Relaxed structures from a DFT study of an adlayer of atomic Cu on Al/Cu-terminated η2-CuAl(001) (axes b < c < a)

They can include metastable forms and reference structures, such as a clean host or a free molecule. Learned potentials proposed many of the starting structures, and made any amorphous part.

A slab (60 Al and 56 Cu atoms), relaxed in rev-vdW-DF2 with the first 80 atoms held:
116
Lattice="11.861 0 0 -5.7262 10.3872 0 0 0 27.5" pbc="T T F"
Al 3.222 1.439 6
Cu 5.719 1.651 6.026
Al -0.295 3.516 6
Cu 2.202 3.728 6.026
Al 8.048 5.594 6
Cu -1.315 5.806 6.026
Al 4.531 7.671 6
Cu 7.028 7.883 6.026
Al 1.013 9.749 6
Cu 3.511 9.961 6.026
Al 8.217 1.863 6.053
Al 4.699 3.94 6.053
Al 1.182 6.018 6.053
Al -2.335 8.095 6.053
Al 6.008 10.173 6.053
Cu 1.074 1.818 7.314
Cu 9.417 3.895 7.314
Cu 5.9 5.973 7.314
Cu 2.382 8.05 7.314
Cu -1.135 10.128 7.314
Cu 10.333 1.429 7.399
Cu 6.815 3.507 7.399
Cu 3.298 5.584 7.399
Cu -0.219 7.662 7.399
Cu -3.737 9.739 7.399
Al 5.745 1.694 8.638
Al 2.228 3.772 8.638
Al -1.29 5.849 8.638
Al 7.054 7.926 8.638
Al 3.536 10.004 8.638
Al 2.954 0.985 8.86
Al -0.563 3.063 8.86
Al 7.78 5.14 8.86
Al 4.263 7.217 8.86
Al 0.745 9.295 8.86
Al 0.163 0.276 9.083
Al 8.507 2.353 9.083
Al 4.989 4.431 9.083
Al 1.472 6.508 9.083
Al -2.046 8.586 9.083
Cu 7.436 0.541 10.321
Cu 3.919 2.618 10.321
Cu 0.401 4.696 10.321
Cu -3.116 6.773 10.321
Cu 5.227 8.851 10.321
Cu 4.834 0.152 10.406
Cu 1.317 2.229 10.406
Cu -2.201 4.307 10.406
Cu 6.143 6.384 10.406
Cu 2.625 8.462 10.406
Al 9.552 0.107 11.668
Cu 0.189 0.319 11.694
Al 2.686 0.531 11.72
Al 6.035 2.185 11.668
Cu 8.532 2.397 11.694
Al -0.832 2.608 11.72
Al 2.517 4.262 11.668
Cu 5.015 4.474 11.694
Al 7.512 4.686 11.72
Al -1 6.34 11.668
Cu 1.497 6.551 11.694
Al 3.995 6.763 11.72
Al -4.518 8.417 11.668
Cu -2.02 8.629 11.694
Al 0.477 8.841 11.72
Cu 7.404 0.486 12.982
Cu 3.886 2.564 12.982
Cu 0.369 4.641 12.982
Cu -3.148 6.718 12.982
Cu 5.195 8.796 12.982
Cu 4.802 0.097 13.067
Cu 1.284 2.175 13.067
Cu -2.233 4.252 13.067
Cu 6.111 6.33 13.067
Cu 2.593 8.407 13.067
Al 0.214 0.362 14.305
Al 8.557 2.44 14.305
Al 5.04 4.517 14.305
Al 1.523 6.595 14.305
Al -1.995 8.672 14.305
Al 5.786 1.758 14.534
Al 7.09 7.993 14.534
Al 3.58 10.077 14.526
Al 2.28 3.794 14.568
Al -1.295 5.905 14.568
Al 2.997 1.016 14.745
Al 7.786 5.192 14.745
Al -0.545 3.093 14.757
Al 4.28 7.283 14.761
Al 0.795 9.341 14.761
Cu 0.619 5.065 15.967
Cu 10.252 1.293 16.086
Cu 6.737 3.366 16.072
Cu 3.191 5.474 16.055
Cu -0.264 7.514 16.055
Cu -3.822 9.602 16.072
Cu 7.7 0.976 16.178
Cu 4.181 3.067 16.19
Cu -2.85 7.22 16.19
Cu 5.481 9.292 16.178
Al 0.6 1.018 17.117
Al 8.945 3.094 17.117
Al 5.404 5.152 17.109
Al -1.615 9.298 17.108
Cu 3.053 1.146 17.244
Cu 7.873 5.305 17.244
Al 5.527 1.305 17.31
Cu -0.467 3.226 17.298
Cu 4.34 7.366 17.26
Al 6.818 7.547 17.31
Cu 0.838 9.434 17.26
Al 3.279 9.569 17.274
Al 2.061 3.426 17.453
Al -1.513 5.536 17.453
Al 1.828 7.111 17.453
Cu 0.695 5.195 18.468

A slab (60 Al and 56 Cu atoms), relaxed in rev-vdW-DF2 with the first 80 atoms held:
116
Lattice="11.861 0 0 -5.7262 10.3872 0 0 0 27.5" pbc="T T F"
Al 3.222 1.439 6
Cu 5.719 1.651 6.026
Al -0.295 3.516 6
Cu 2.202 3.728 6.026
Al 8.048 5.594 6
Cu -1.315 5.806 6.026
Al 4.531 7.671 6
Cu 7.028 7.883 6.026
Al 1.013 9.749 6
Cu 3.511 9.961 6.026
Al 8.217 1.863 6.053
Al 4.699 3.94 6.053
Al 1.182 6.018 6.053
Al -2.335 8.095 6.053
Al 6.008 10.173 6.053
Cu 1.074 1.818 7.314
Cu 9.417 3.895 7.314
Cu 5.9 5.973 7.314
Cu 2.382 8.05 7.314
Cu -1.135 10.128 7.314
Cu 10.333 1.429 7.399
Cu 6.815 3.507 7.399
Cu 3.298 5.584 7.399
Cu -0.219 7.662 7.399
Cu -3.737 9.739 7.399
Al 5.745 1.694 8.638
Al 2.228 3.772 8.638
Al -1.29 5.849 8.638
Al 7.054 7.926 8.638
Al 3.536 10.004 8.638
Al 2.954 0.985 8.86
Al -0.563 3.063 8.86
Al 7.78 5.14 8.86
Al 4.263 7.217 8.86
Al 0.745 9.295 8.86
Al 0.163 0.276 9.083
Al 8.507 2.353 9.083
Al 4.989 4.431 9.083
Al 1.472 6.508 9.083
Al -2.046 8.586 9.083
Cu 7.436 0.541 10.321
Cu 3.919 2.618 10.321
Cu 0.401 4.696 10.321
Cu -3.116 6.773 10.321
Cu 5.227 8.851 10.321
Cu 4.834 0.152 10.406
Cu 1.317 2.229 10.406
Cu -2.201 4.307 10.406
Cu 6.143 6.384 10.406
Cu 2.625 8.462 10.406
Al 9.552 0.107 11.668
Cu 0.189 0.319 11.694
Al 2.686 0.531 11.72
Al 6.035 2.185 11.668
Cu 8.532 2.397 11.694
Al -0.832 2.608 11.72
Al 2.517 4.262 11.668
Cu 5.015 4.474 11.694
Al 7.512 4.686 11.72
Al -1 6.34 11.668
Cu 1.497 6.551 11.694
Al 3.995 6.763 11.72
Al -4.518 8.417 11.668
Cu -2.02 8.629 11.694
Al 0.477 8.841 11.72
Cu 7.404 0.486 12.982
Cu 3.886 2.564 12.982
Cu 0.369 4.641 12.982
Cu -3.148 6.718 12.982
Cu 5.195 8.796 12.982
Cu 4.802 0.097 13.067
Cu 1.284 2.175 13.067
Cu -2.233 4.252 13.067
Cu 6.111 6.33 13.067
Cu 2.593 8.407 13.067
Al 0.214 0.362 14.305
Al 8.557 2.44 14.305
Al 5.04 4.517 14.305
Al 1.523 6.595 14.305
Al -1.995 8.672 14.305
Al 5.795 1.746 14.527
Al 2.248 3.841 14.526
Al -1.242 5.908 14.536
Al 7.084 7.978 14.545
Al 3.565 10.075 14.536
Al 2.989 1.045 14.749
Al -0.535 3.111 14.757
Al 7.811 5.209 14.801
Al 4.308 7.278 14.801
Al 0.774 9.343 14.757
Cu 6.732 3.374 16.046
Cu 3.221 5.448 16.046
Cu -3.802 9.63 16.032
Cu 10.246 1.291 16.09
Cu 4.146 3.005 16.103
Cu -2.859 7.197 16.147
Cu -0.3 7.52 16.09
Cu 5.473 9.281 16.146
Cu 7.702 0.992 16.208
Cu 0.666 5.147 16.208
Al 0.582 0.992 17.131
Al 8.913 3.103 17.126
Al 1.931 7.226 17.127
Al -1.622 9.299 17.131
Cu 3.043 1.137 17.274
Al 5.515 1.314 17.307
Cu -0.48 3.231 17.259
Al 2.004 3.387 17.306
Al 5.278 4.921 17.254
Cu 7.8 5.339 17.349
Al -1.541 5.478 17.327
Cu 4.426 7.332 17.349
Cu 0.851 9.45 17.259
Al 3.331 9.605 17.326
Al 6.975 7.794 17.398
Cu 6.095 6.304 18.983

A slab (60 Al and 58 Cu atoms), relaxed in rev-vdW-DF2 with the first 80 atoms held:
118
Lattice="11.861 0 0 -5.7262 10.3872 0 0 0 27.5" pbc="T T F"
Al 3.222 1.439 6
Cu 5.719 1.651 6.026
Al -0.295 3.516 6
Cu 2.202 3.728 6.026
Al 8.048 5.594 6
Cu -1.315 5.806 6.026
Al 4.531 7.671 6
Cu 7.028 7.883 6.026
Al 1.013 9.749 6
Cu 3.511 9.961 6.026
Al 8.217 1.863 6.053
Al 4.699 3.94 6.053
Al 1.182 6.018 6.053
Al -2.335 8.095 6.053
Al 6.008 10.173 6.053
Cu 1.074 1.818 7.314
Cu 9.417 3.895 7.314
Cu 5.9 5.973 7.314
Cu 2.382 8.05 7.314
Cu -1.135 10.128 7.314
Cu 10.333 1.429 7.399
Cu 6.815 3.507 7.399
Cu 3.298 5.584 7.399
Cu -0.219 7.662 7.399
Cu -3.737 9.739 7.399
Al 5.745 1.694 8.638
Al 2.228 3.772 8.638
Al -1.29 5.849 8.638
Al 7.054 7.926 8.638
Al 3.536 10.004 8.638
Al 2.954 0.985 8.86
Al -0.563 3.063 8.86
Al 7.78 5.14 8.86
Al 4.263 7.217 8.86
Al 0.745 9.295 8.86
Al 0.163 0.276 9.083
Al 8.507 2.353 9.083
Al 4.989 4.431 9.083
Al 1.472 6.508 9.083
Al -2.046 8.586 9.083
Cu 7.436 0.541 10.321
Cu 3.919 2.618 10.321
Cu 0.401 4.696 10.321
Cu -3.116 6.773 10.321
Cu 5.227 8.851 10.321
Cu 4.834 0.152 10.406
Cu 1.317 2.229 10.406
Cu -2.201 4.307 10.406
Cu 6.143 6.384 10.406
Cu 2.625 8.462 10.406
Al 9.552 0.107 11.668
Cu 0.189 0.319 11.694
Al 2.686 0.531 11.72
Al 6.035 2.185 11.668
Cu 8.532 2.397 11.694
Al -0.832 2.608 11.72
Al 2.517 4.262 11.668
Cu 5.015 4.474 11.694
Al 7.512 4.686 11.72
Al -1 6.34 11.668
Cu 1.497 6.551 11.694
Al 3.995 6.763 11.72
Al -4.518 8.417 11.668
Cu -2.02 8.629 11.694
Al 0.477 8.841 11.72
Cu 7.404 0.486 12.982
Cu 3.886 2.564 12.982
Cu 0.369 4.641 12.982
Cu -3.148 6.718 12.982
Cu 5.195 8.796 12.982
Cu 4.802 0.097 13.067
Cu 1.284 2.175 13.067
Cu -2.233 4.252 13.067
Cu 6.111 6.33 13.067
Cu 2.593 8.407 13.067
Al 0.214 0.362 14.305
Al 8.557 2.44 14.305
Al 5.04 4.517 14.305
Al 1.523 6.595 14.305
Al -1.995 8.672 14.305
Al 5.793 1.759 14.524
Al 2.261 3.845 14.524
Al -1.247 5.871 14.565
Al 7.061 7.938 14.573
Al 3.534 10.052 14.565
Al -0.51 3.083 14.732
Al 0.737 9.351 14.732
Al 2.995 1.055 14.776
Al 7.82 5.142 14.75
Al 4.245 7.253 14.75
Cu -3.807 9.62 15.946
Cu 10.289 1.272 16.047
Cu -2.902 7.141 15.987
Cu -0.336 7.547 16.047
Cu 5.446 9.216 15.987
Cu 6.723 3.356 16.084
Cu 3.211 5.431 16.084
Cu 7.701 0.972 16.176
Cu 4.157 3.022 16.184
Cu 0.651 5.136 16.176
Al 8.945 3.053 17.108
Al 1.873 7.23 17.108
Cu -0.478 3.206 17.227
Al 5.403 5.132 17.164
Cu 0.829 9.439 17.227
Cu 3.01 1.08 17.32
Al 5.476 1.242 17.273
Al 1.961 3.318 17.273
Cu 7.879 5.267 17.287
Cu 4.326 7.365 17.287
Al 0.48 0.892 17.502
Al -1.472 5.495 17.451
Al 6.812 7.518 17.537
Al -1.659 9.161 17.502
Al 3.314 9.673 17.451
Cu -2.829 7.248 18.526
Cu 5.504 9.332 18.526
Cu -3.888 9.482 18.527

A slab (60 Al and 58 Cu atoms), relaxed in rev-vdW-DF2 with the first 80 atoms held:
118
Lattice="11.861 0 0 -5.7262 10.3872 0 0 0 27.5" pbc="T T F"
Al 3.222 1.439 6
Cu 5.719 1.651 6.026
Al -0.295 3.516 6
Cu 2.202 3.728 6.026
Al 8.048 5.594 6
Cu -1.315 5.806 6.026
Al 4.531 7.671 6
Cu 7.028 7.883 6.026
Al 1.013 9.749 6
Cu 3.511 9.961 6.026
Al 8.217 1.863 6.053
Al 4.699 3.94 6.053
Al 1.182 6.018 6.053
Al -2.335 8.095 6.053
Al 6.008 10.173 6.053
Cu 1.074 1.818 7.314
Cu 9.417 3.895 7.314
Cu 5.9 5.973 7.314
Cu 2.382 8.05 7.314
Cu -1.135 10.128 7.314
Cu 10.333 1.429 7.399
Cu 6.815 3.507 7.399
Cu 3.298 5.584 7.399
Cu -0.219 7.662 7.399
Cu -3.737 9.739 7.399
Al 5.745 1.694 8.638
Al 2.228 3.772 8.638
Al -1.29 5.849 8.638
Al 7.054 7.926 8.638
Al 3.536 10.004 8.638
Al 2.954 0.985 8.86
Al -0.563 3.063 8.86
Al 7.78 5.14 8.86
Al 4.263 7.217 8.86
Al 0.745 9.295 8.86
Al 0.163 0.276 9.083
Al 8.507 2.353 9.083
Al 4.989 4.431 9.083
Al 1.472 6.508 9.083
Al -2.046 8.586 9.083
Cu 7.436 0.541 10.321
Cu 3.919 2.618 10.321
Cu 0.401 4.696 10.321
Cu -3.116 6.773 10.321
Cu 5.227 8.851 10.321
Cu 4.834 0.152 10.406
Cu 1.317 2.229 10.406
Cu -2.201 4.307 10.406
Cu 6.143 6.384 10.406
Cu 2.625 8.462 10.406
Al 9.552 0.107 11.668
Cu 0.189 0.319 11.694
Al 2.686 0.531 11.72
Al 6.035 2.185 11.668
Cu 8.532 2.397 11.694
Al -0.832 2.608 11.72
Al 2.517 4.262 11.668
Cu 5.015 4.474 11.694
Al 7.512 4.686 11.72
Al -1 6.34 11.668
Cu 1.497 6.551 11.694
Al 3.995 6.763 11.72
Al -4.518 8.417 11.668
Cu -2.02 8.629 11.694
Al 0.477 8.841 11.72
Cu 7.404 0.486 12.982
Cu 3.886 2.564 12.982
Cu 0.369 4.641 12.982
Cu -3.148 6.718 12.982
Cu 5.195 8.796 12.982
Cu 4.802 0.097 13.067
Cu 1.284 2.175 13.067
Cu -2.233 4.252 13.067
Cu 6.111 6.33 13.067
Cu 2.593 8.407 13.067
Al 0.214 0.362 14.305
Al 8.557 2.44 14.305
Al 5.04 4.517 14.305
Al 1.523 6.595 14.305
Al -1.995 8.672 14.305
Al 5.783 1.774 14.522
Al 3.583 10.08 14.506
Al 2.237 3.769 14.599
Al -1.261 5.841 14.594
Al 7.057 7.97 14.565
Al 3.01 1.01 14.735
Al -0.543 3.07 14.722
Al 7.772 5.178 14.748
Al 4.278 7.313 14.759
Al 0.789 9.37 14.772
Cu 3.215 5.493 15.911
Cu -0.292 7.551 15.945
Cu -2.886 7.138 15.971
Cu -3.794 9.588 16.034
Cu 10.239 1.265 16.066
Cu 6.728 3.364 16.084
Cu 0.653 5.102 16.137
Cu 7.672 0.956 16.184
Cu 4.157 3.067 16.18
Cu 5.491 9.26 16.198
Al 0.59 0.968 17.119
Al 8.932 3.065 17.14
Cu 3.029 1.133 17.22
Cu -0.472 3.177 17.207
Al 5.422 5.123 17.204
Al 5.476 1.26 17.285
Cu 7.89 5.293 17.276
Cu 4.351 7.352 17.31
Cu 0.799 9.421 17.32
Al 3.276 9.569 17.276
Al 1.821 7.133 17.394
Al 1.996 3.405 17.531
Al 6.855 7.591 17.475
Al -1.757 9.225 17.481
Al -1.424 5.437 17.575
Cu 3.214 5.333 18.375
Cu -2.808 7.224 18.515
Cu -0.381 7.476 18.49

A slab (60 Al and 60 Cu atoms), relaxed in rev-vdW-DF2 with the first 80 atoms held:
120
Lattice="11.861 0 0 -5.7262 10.3872 0 0 0 27.5" pbc="T T F"
Al 3.222 1.439 6
Cu 5.719 1.651 6.026
Al -0.295 3.516 6
Cu 2.202 3.728 6.026
Al 8.048 5.594 6
Cu -1.315 5.806 6.026
Al 4.531 7.671 6
Cu 7.028 7.883 6.026
Al 1.013 9.749 6
Cu 3.511 9.961 6.026
Al 8.217 1.863 6.053
Al 4.699 3.94 6.053
Al 1.182 6.018 6.053
Al -2.335 8.095 6.053
Al 6.008 10.173 6.053
Cu 1.074 1.818 7.314
Cu 9.417 3.895 7.314
Cu 5.9 5.973 7.314
Cu 2.382 8.05 7.314
Cu -1.135 10.128 7.314
Cu 10.333 1.429 7.399
Cu 6.815 3.507 7.399
Cu 3.298 5.584 7.399
Cu -0.219 7.662 7.399
Cu -3.737 9.739 7.399
Al 5.745 1.694 8.638
Al 2.228 3.772 8.638
Al -1.29 5.849 8.638
Al 7.054 7.926 8.638
Al 3.536 10.004 8.638
Al 2.954 0.985 8.86
Al -0.563 3.063 8.86
Al 7.78 5.14 8.86
Al 4.263 7.217 8.86
Al 0.745 9.295 8.86
Al 0.163 0.276 9.083
Al 8.507 2.353 9.083
Al 4.989 4.431 9.083
Al 1.472 6.508 9.083
Al -2.046 8.586 9.083
Cu 7.436 0.541 10.321
Cu 3.919 2.618 10.321
Cu 0.401 4.696 10.321
Cu -3.116 6.773 10.321
Cu 5.227 8.851 10.321
Cu 4.834 0.152 10.406
Cu 1.317 2.229 10.406
Cu -2.201 4.307 10.406
Cu 6.143 6.384 10.406
Cu 2.625 8.462 10.406
Al 9.552 0.107 11.668
Cu 0.189 0.319 11.694
Al 2.686 0.531 11.72
Al 6.035 2.185 11.668
Cu 8.532 2.397 11.694
Al -0.832 2.608 11.72
Al 2.517 4.262 11.668
Cu 5.015 4.474 11.694
Al 7.512 4.686 11.72
Al -1 6.34 11.668
Cu 1.497 6.551 11.694
Al 3.995 6.763 11.72
Al -4.518 8.417 11.668
Cu -2.02 8.629 11.694
Al 0.477 8.841 11.72
Cu 7.404 0.486 12.982
Cu 3.886 2.564 12.982
Cu 0.369 4.641 12.982
Cu -3.148 6.718 12.982
Cu 5.195 8.796 12.982
Cu 4.802 0.097 13.067
Cu 1.284 2.175 13.067
Cu -2.233 4.252 13.067
Cu 6.111 6.33 13.067
Cu 2.593 8.407 13.067
Al 0.214 0.362 14.305
Al 8.557 2.44 14.305
Al 5.04 4.517 14.305
Al 1.523 6.595 14.305
Al -1.995 8.672 14.305
Al 3.574 10.068 14.527
Al 5.784 1.727 14.555
Al 2.228 3.787 14.564
Al -1.277 5.856 14.564
Al 7.063 7.976 14.555
Al 3.004 0.983 14.739
Al -0.558 3.072 14.742
Al 7.754 5.182 14.739
Al 4.284 7.281 14.752
Al 0.791 9.344 14.752
Cu 3.213 5.463 15.945
Cu -0.284 7.528 15.945
Cu 4.123 2.988 15.979
Cu 0.617 5.06 16.002
Cu -2.891 7.13 15.979
Cu 10.237 1.267 16.087
Cu 6.702 3.379 16.063
Cu -3.794 9.578 16.063
Cu 7.666 0.95 16.186
Cu 5.475 9.25 16.186
Al 0.584 0.952 17.149
Al 8.896 3.049 17.149
Cu 3.044 1.109 17.266
Cu -0.492 3.184 17.282
Cu 7.845 5.279 17.266
Cu 4.335 7.311 17.288
Cu 0.792 9.404 17.288
Al 3.263 9.542 17.282
Al 5.522 1.287 17.404
Al 5.369 5.015 17.441
Al 6.805 7.535 17.404
Al -1.718 9.2 17.441
Al 1.977 3.371 17.53
Al -1.519 5.436 17.531
Al 1.831 7.117 17.48
Cu 4.22 3.076 18.505
Cu 3.178 5.312 18.528
Cu -2.861 7.258 18.505
Cu -0.4 7.425 18.528
Cu 0.698 5.199 18.573

A slab (60 Al and 60 Cu atoms), relaxed in rev-vdW-DF2 with the first 80 atoms held:
120
Lattice="11.861 0 0 -5.7262 10.3872 0 0 0 27.5" pbc="T T F"
Al 3.222 1.439 6
Cu 5.719 1.651 6.026
Al -0.295 3.516 6
Cu 2.202 3.728 6.026
Al 8.048 5.594 6
Cu -1.315 5.806 6.026
Al 4.531 7.671 6
Cu 7.028 7.883 6.026
Al 1.013 9.749 6
Cu 3.511 9.961 6.026
Al 8.217 1.863 6.053
Al 4.699 3.94 6.053
Al 1.182 6.018 6.053
Al -2.335 8.095 6.053
Al 6.008 10.173 6.053
Cu 1.074 1.818 7.314
Cu 9.417 3.895 7.314
Cu 5.9 5.973 7.314
Cu 2.382 8.05 7.314
Cu -1.135 10.128 7.314
Cu 10.333 1.429 7.399
Cu 6.815 3.507 7.399
Cu 3.298 5.584 7.399
Cu -0.219 7.662 7.399
Cu -3.737 9.739 7.399
Al 5.745 1.694 8.638
Al 2.228 3.772 8.638
Al -1.29 5.849 8.638
Al 7.054 7.926 8.638
Al 3.536 10.004 8.638
Al 2.954 0.985 8.86
Al -0.563 3.063 8.86
Al 7.78 5.14 8.86
Al 4.263 7.217 8.86
Al 0.745 9.295 8.86
Al 0.163 0.276 9.083
Al 8.507 2.353 9.083
Al 4.989 4.431 9.083
Al 1.472 6.508 9.083
Al -2.046 8.586 9.083
Cu 7.436 0.541 10.321
Cu 3.919 2.618 10.321
Cu 0.401 4.696 10.321
Cu -3.116 6.773 10.321
Cu 5.227 8.851 10.321
Cu 4.834 0.152 10.406
Cu 1.317 2.229 10.406
Cu -2.201 4.307 10.406
Cu 6.143 6.384 10.406
Cu 2.625 8.462 10.406
Al 9.552 0.107 11.668
Cu 0.189 0.319 11.694
Al 2.686 0.531 11.72
Al 6.035 2.185 11.668
Cu 8.532 2.397 11.694
Al -0.832 2.608 11.72
Al 2.517 4.262 11.668
Cu 5.015 4.474 11.694
Al 7.512 4.686 11.72
Al -1 6.34 11.668
Cu 1.497 6.551 11.694
Al 3.995 6.763 11.72
Al -4.518 8.417 11.668
Cu -2.02 8.629 11.694
Al 0.477 8.841 11.72
Cu 7.404 0.486 12.982
Cu 3.886 2.564 12.982
Cu 0.369 4.641 12.982
Cu -3.148 6.718 12.982
Cu 5.195 8.796 12.982
Cu 4.802 0.097 13.067
Cu 1.284 2.175 13.067
Cu -2.233 4.252 13.067
Cu 6.111 6.33 13.067
Cu 2.593 8.407 13.067
Al 0.214 0.362 14.305
Al 8.557 2.44 14.305
Al 5.04 4.517 14.305
Al 1.523 6.595 14.305
Al -1.995 8.672 14.305
Al 2.282 3.837 14.523
Al 7.057 7.973 14.541
Al 5.713 1.699 14.605
Al -1.239 5.879 14.553
Al 3.539 10.012 14.571
Al 2.938 1.035 14.719
Al 7.821 5.177 14.742
Al 4.293 7.216 14.739
Al 0.736 9.32 14.745
Al -0.506 3.11 14.752
Cu 10.262 1.304 15.937
Cu 6.772 3.373 15.93
Cu 7.642 0.904 15.987
Cu -2.917 7.136 15.99
Cu 5.434 9.233 16.008
Cu -3.836 9.604 16.01
Cu 3.219 5.423 16.085
Cu -0.331 7.524 16.073
Cu 4.191 3.024 16.183
Cu 0.651 5.099 16.188
Al 1.872 7.205 17.146
Cu 3.021 1.087 17.201
Cu -0.473 3.144 17.288
Al 1.98 3.304 17.274
Al 5.376 5.088 17.254
Cu 7.857 5.255 17.319
Cu 4.342 7.346 17.273
Cu 0.781 9.44 17.272
Al 8.898 2.96 17.447
Al -1.495 5.402 17.393
Al -1.726 9.196 17.37
Al 0.549 0.818 17.47
Al 6.822 7.57 17.451
Al 3.264 9.608 17.536
Al 5.453 1.301 17.576
Cu 6.658 3.285 18.435
Cu 10.199 1.159 18.518
Cu -2.793 7.218 18.452
Cu 7.701 1.062 18.554
Cu 5.489 9.314 18.557

A slab (60 Al and 65 Cu atoms), relaxed in rev-vdW-DF2 with the first 80 atoms held:
125
Lattice="11.861 0 0 -5.7262 10.3872 0 0 0 27.5" pbc="T T F"
Al 3.222 1.439 6
Cu 5.719 1.651 6.026
Al -0.295 3.516 6
Cu 2.202 3.728 6.026
Al 8.048 5.594 6
Cu -1.315 5.806 6.026
Al 4.531 7.671 6
Cu 7.028 7.883 6.026
Al 1.013 9.749 6
Cu 3.511 9.961 6.026
Al 8.217 1.863 6.053
Al 4.699 3.94 6.053
Al 1.182 6.018 6.053
Al -2.335 8.095 6.053
Al 6.008 10.173 6.053
Cu 1.074 1.818 7.314
Cu 9.417 3.895 7.314
Cu 5.9 5.973 7.314
Cu 2.382 8.05 7.314
Cu -1.135 10.128 7.314
Cu 10.333 1.429 7.399
Cu 6.815 3.507 7.399
Cu 3.298 5.584 7.399
Cu -0.219 7.662 7.399
Cu -3.737 9.739 7.399
Al 5.745 1.694 8.638
Al 2.228 3.772 8.638
Al -1.29 5.849 8.638
Al 7.054 7.926 8.638
Al 3.536 10.004 8.638
Al 2.954 0.985 8.86
Al -0.563 3.063 8.86
Al 7.78 5.14 8.86
Al 4.263 7.217 8.86
Al 0.745 9.295 8.86
Al 0.163 0.276 9.083
Al 8.507 2.353 9.083
Al 4.989 4.431 9.083
Al 1.472 6.508 9.083
Al -2.046 8.586 9.083
Cu 7.436 0.541 10.321
Cu 3.919 2.618 10.321
Cu 0.401 4.696 10.321
Cu -3.116 6.773 10.321
Cu 5.227 8.851 10.321
Cu 4.834 0.152 10.406
Cu 1.317 2.229 10.406
Cu -2.201 4.307 10.406
Cu 6.143 6.384 10.406
Cu 2.625 8.462 10.406
Al 9.552 0.107 11.668
Cu 0.189 0.319 11.694
Al 2.686 0.531 11.72
Al 6.035 2.185 11.668
Cu 8.532 2.397 11.694
Al -0.832 2.608 11.72
Al 2.517 4.262 11.668
Cu 5.015 4.474 11.694
Al 7.512 4.686 11.72
Al -1 6.34 11.668
Cu 1.497 6.551 11.694
Al 3.995 6.763 11.72
Al -4.518 8.417 11.668
Cu -2.02 8.629 11.694
Al 0.477 8.841 11.72
Cu 7.404 0.486 12.982
Cu 3.886 2.564 12.982
Cu 0.369 4.641 12.982
Cu -3.148 6.718 12.982
Cu 5.195 8.796 12.982
Cu 4.802 0.097 13.067
Cu 1.284 2.175 13.067
Cu -2.233 4.252 13.067
Cu 6.111 6.33 13.067
Cu 2.593 8.407 13.067
Al 0.214 0.362 14.305
Al 8.557 2.44 14.305
Al 5.04 4.517 14.305
Al 1.523 6.595 14.305
Al -1.995 8.672 14.305
Al 5.751 1.702 14.566
Al 2.233 3.78 14.566
Al -1.284 5.857 14.566
Al 7.059 7.934 14.566
Al 3.542 10.012 14.566
Al 2.969 1.011 14.73
Al -0.548 3.088 14.73
Al 7.795 5.166 14.73
Al 4.278 7.243 14.73
Al 0.76 9.321 14.73
Cu 7.642 0.89 16.009
Cu 10.252 1.295 15.96
Cu 4.125 2.967 16.009
Cu 6.735 3.372 15.961
Cu 0.608 5.045 16.009
Cu 3.218 5.449 15.961
Cu -2.909 7.123 16.009
Cu -0.3 7.527 15.96
Cu 5.434 9.2 16.009
Cu -3.817 9.604 15.96
Cu 3.015 1.085 17.313
Cu -0.503 3.163 17.313
Cu 7.841 5.24 17.313
Cu 4.324 7.317 17.313
Cu 0.806 9.395 17.313
Al 0.518 0.876 17.43
Al 8.861 2.953 17.431
Al 5.344 5.031 17.431
Al 1.826 7.108 17.43
Al -1.691 9.185 17.428
Al 5.493 1.264 17.518
Al 1.975 3.342 17.518
Al -1.543 5.419 17.517
Al 6.801 7.497 17.517
Al 3.284 9.574 17.518
Cu 10.183 1.171 18.536
Cu 6.665 3.249 18.537
Cu 3.148 5.326 18.537
Cu -0.37 7.404 18.536
Cu -3.887 9.481 18.538
Cu 7.717 1.012 18.573
Cu 4.2 3.09 18.572
Cu 0.682 5.168 18.571
Cu -2.835 7.245 18.571
Cu 5.509 9.322 18.571
